| Compound | Space group | Case | Theory | Remark | Result |
|---|---|---|---|---|---|
| RuRh2Al3 | P4/mmm | Pb substituting for Al (8-fold site), 1 in 12 | r2SCAN+rVV10+SOC | - | substitution energy 3.58 eV |
| tetragonal Pb4SnSe2Te3 | I4mm, #107 | - | HSE06 | - | volume 32.3 Å³/atom |
| tetragonal La3CoBi | I4/mcm, #140 | - | r2SCAN | - | lattice constant a 7.575 Å; lattice constant c 10.56 Å |
| Hf3ZrTaS10 | P3m1 | - | HISS | - | density of states within about 0.4 eV of the Fermi level 0.154 states/eV per atom |
| Gd2Si2O7 | P21/c | (010) surface, 16.5 Å film | PBEsol | - | electron affinity 3.34 eV |
| hexagonal TiVC2 (11-20) | P63/mmc, #194 | 4.5-Å-thick slab | r2SCAN | - | mean distance to the nearest neighbour 1.858 Å; distance between the film's outermost nuclei 3.292 Å; shortest distance between two atoms 1.563 Å |
| monoclinic BaCO3 | - | B-on-C substitution (BC), 1-in-8 replacement | GW (G0W0 from HSE06) | - | calculated gap between filled and empty levels 4.066 eV |
| Sc2HfSiO7 | Cm | - | HSE06 | - | formation energy -3.43 eV/atom |
| triclinic AuN2Te | P-1, #2 | - | r2SCAN+D3(BJ) | doubtful | hole mass (harmonic mean over directions) 1.885 m_e |
| orthorhombic ordered Zn0.8Cd0.2S0.6Se0.4 | Immm, #71 | - | PBEsol | - | formation energy -0.48 eV/atom |
| tetragonal Ta2CuAl5 | P4/mmm, #123 | neutral vacant Al site (VAl) (next to 6 Al, 2 Cu and 4 Ta), relative to the pure elements, supercell of 32 atoms | PBEsol | - | formation energy 2.98 eV |
| MgRh2In | P4/mmm | - | rev-vdW-DF2 | - | density of states within about 0.4 eV of the Fermi level 0.384 states/eV per atom |
| tetragonal Zr2Rh2In | P4/mbm, #127 | neutral In interstitial (In_{i}), simulation box of 30 atoms | r2SCAN | - | largest shift of a host atom 2.572 Å |
| orthorhombic ordered Mo0.5W0.5Si3C4 | Amm2, #38 | - | MACE-MPA-0 (machine-learned potential) | - | volume 11.4 Å³/atom |
| orthorhombic ZrNiGe (001) | Pnma, #62 | 14.6-Å-thick slab | HISS | doubtful: it includes the strain energy of another functional's geometry | surface energy 2.73 J/m2 |
| orthorhombic ordered Sn0.25Ge0.625Si0.125 | Pmm2, #25 | neutral Sn-on-Ge antisite (SnGe) (site 1 of 5), simulation box of 32 atoms | r2SCAN | - | mean outward shift of the defect site's first shell of neighbours 0.119 Å; largest shift of a host atom 0.126 Å |
| double perovskite Sr2AlTaO6 | Fm-3m, #225 | Na-on-Ta substitution (NaTa), 1-in-4 replacement | SevenNet-l3i5 (machine-learned potential) | - | substitution energy 12.61 eV |
| triclinic ordered ReS0.5Se0.5Te | P-1, #2 | nanosheet, number of layers: 2 | HSE06+D3(BJ) | - | calculated band gap 1.47 eV |
| monoclinic PtNi2 (100) | C2/m, #12 | 7.7-Å-thick slab | PBEsol | - | density of states within about 0.2 eV of the Fermi level 1.609 states/eV per atom; spin polarisation near the Fermi level -66.12 %; largest spin moment on one atom 0.884 μB |
| tetragonal CsRu2As2 | I4/mmm, #139 | neutral O interstitial (O_{i}), relative to the pure elements, supercell of 25 atoms | HSE06 | doubtful: it includes the strain energy of another functional's geometry | formation energy -2.11 eV |
| orthorhombic IrCuAl2 | Cmme, #67 | neutral Al-on-Cu antisite (AlCu), relative to the pure elements, supercell of 32 atoms | HSE06 | doubtful: it includes the strain energy of another functional's geometry | formation energy 1.72 eV |
| monoclinic Fe3Pt2Ni (100) | C2/m, #12 | 12.8-Å-thick slab | HSE12s | - | magnetic moment 1.94 μB/atom |
| hexagonal Ni3Fe (0001) | P63/mmc, #194 | 8.0-Å-thick slab | SCAN+rVV10 | - | density of states within about 0.2 eV of the Fermi level 0.633 states/eV per atom; spin polarisation near the Fermi level -54.80 %; largest spin moment on one atom 3.211 μB |
| rhombohedral ordered MgSe0.25Te0.75 (11-20) | R3m, #160 | 6.7-Å-thick slab | PBEsol | - | ionization potential 5.71 eV |
| BaMg6Sn2 | P4/mmm | Al substituting for Mg (14-fold site), 1 in 24 | r2SCAN+SOC | - | density of states within about 0.4 eV of the Fermi level 0.321 states/eV per atom |
| AgBSe2 | - | Ge-on-B substitution (GeB) in a sheet, 1-in-8 replacement | PBEsol | doubtful | work function 4.95 eV |
| tetragonal ordered NbCu2Al0.5Ga0.5 | P4/mmm, #123 | - | PET-OMAD-S (machine-learned potential) | - | energy of mixing from NbCu2Al and NbCu2Ga in the P4/mmm structure -1.244 meV/atom |
| Sr5S4Se | C2/m | - | LDA | doubtful | electron effective mass 0.38 m_e |
| orthorhombic Rh4Pd (001) | Immm, #71 | 13.5-Å-thick slab | r2SCAN+D3(BJ) | - | work function 4.78 eV |
| monoclinic ordered Sn2Mg0.5Zn0.5O3 | Pm, #6 | - | PBEsol | - | hole mass (harmonic mean over directions) 0.459 m_e; median energy of the optical transitions 3.234 eV; energy of mixing from Sn2ZnO3 and Sn2MgO3 in the Pmn21 structure 0.904 meV/atom |
| tetragonal MnCo3Ga2 | P4/mmm, #123 | - | PET-OMat-S (machine-learned potential) | - | volume 11.8 Å³/atom |
| orthorhombic Nb5Ru6Pd (001) | Immm, #71 | 6.4-Å-thick slab | HSE06 | doubtful: it includes the strain energy of another functional's geometry | surface energy 2.92 J/m2 |